Computed values

W [Pm-3n], interstitial F, under 1 bar each of HF and H2, if no compound forms
functional: r2SCAN+rVV10 on rescaled r2SCAN geometries
remark: not checked against measurements
base-10 logarithm of the solid solubility of fluorine at 100 °C in atoms per matrix atom: -68.4
base-10 logarithm of the solid solubility of fluorine at 400 °C in atoms per matrix atom: -40.0
base-10 logarithm of the solid solubility of fluorine at 800 °C in atoms per matrix atom: -26.8